TiWAl4 [Amm2], (010) surface, 7.7 Å film / r²SCAN+SOC / work function: 4.38 eV